Calculated properties

PET-OMat-S (machine-learned potential) run on Pb2ZrTiO6 [I4mm], +0.75% biaxial strain in the (001) plane finished: atomic volume = 14.1 Å³/atom
DFT-PBEsol run on In2Sc5N7 [C2/m], -2.25% biaxial strain in the (001) plane, other dimensions held finished: conduction-band effective mass = 0.36 m₀